At the PBEsol level, the (0 0 1) surface of bcc elemental iron (space group Im-3m) (film thickness 7.0 Å) shows a net spin moment of 2.56 μ_B/atom.

According to LDA, arsenic at the sulfur position (As_S) in rock-salt magnesium monosulfide (space group Fm-3m) (with 12.5% arsenic) (remark: doubtful) has a net spin magnetization integrated over the cell of 0.374 Bohr magnetons and a maximum local spin moment of 0.145 Bohr magnetons.

At the PBEsol level, the (0 0 1) surface of ordered Ge0.2Si0.8 (space group C2/m) (8.3 Å thick hydrogen-passivated film) shows a surface energy referenced to the bulk and molecular H2 of 0.283 J/m^2.

According to SevenNet-l3i5 (machine-learned potential), the (0 0 1) surface of germanium(IV) oxide (space group P4_32_12) (film thickness 5.5 Å) has a specific surface energy of 1.39 J/m^2.

According to PBEsol, InGaAl2Sb4 (space group P1) has an a of 4.408 Å, a lattice parameter b of 7.631 Å and a c-axis lattice parameter of 7.652 Å.

According to r²SCAN+SOC, ordered Hf0.5Ti0.5N (space group Pmmn) has a near-Fermi-level density of states (DOS, window half-width ≈ 0.4 eV) of 0.323 states/eV per atom.

At the PET-OMat-S (machine-learned potential) level, tin at the arsenic position (Sn_As) in SrAuAs (space group Cmcm) (+3% biaxial strain in the (10-10) plane (indexed on the ordered cell), 1 in 8) shows a substitution energy of 0.75 eV.

At the rev-vdW-DF2 level, a neutral vacant aluminum site (Va_Al) (next to 6 Al and 6 Co) in Co2Al5 (space group P6_3/mmc) (28-atom cell, Al-rich growth conditions) shows a formation enthalpy of 2.19 eV.

According to EAM (force field), CoAl3 (space group R-3m) has a bulk elastic modulus of 79 GPa.

At the r2SCAN level, Ni3In2Bi2 (space group C2/m) shows a mean atomic volume of 19.6 Å³/atom.

At the MACE-MPA-0 (machine-learned potential) level, a neutral vacant gallium site (Va_Ga) in chalcopyrite silver gallium disulfide (space group I-42d) (vs. pure elements, 32 atoms/cell) shows a formation enthalpy of 4.21 eV.

At the PBE level, bismuth at the niobium position (Bi_Nb) in a sheet of niobium(IV) selenide (with 25% bismuth) shows a vacuum work function of 5.51 eV.

At the PBE+D3 level, the (110) surface of chalcopyrite CuAlS2 (space group I-42d) (5.7 Å film) shows a CBM depth below vacuum of 4.56 eV.

At the rVV10 level, a neutral C vacancy (site 1 of 4) in Sn5C4Ge (space group Cm) (30-atom cell) shows a near-Fermi-level density of states (DOS, window half-width ≈ 0.4 eV) of 0.214 states/eV per atom.

At the PBE level, copper at the platinum position (Cu_Pt) (site 2 of 2) in CoPt2NiAl4 (space group Amm2) (25% Cu-doped, at a (001) biaxial strain of +1.5% (ordered structure's axes)) shows a near-Fermi-level density of states (DOS, window half-width ≈ 0.4 eV) of 0.444 states/eV per atom, a spin polarisation near the Fermi level of -4.77 %, a net spin magnetization integrated over the cell of 0.935 Bohr magnetons and a maximum local spin moment of 0.432 Bohr magnetons.

According to LDA, a 2D form of 1T-titanium(IV) selenide (N = 3 layers) has a vacuum work function of 5.64 eV.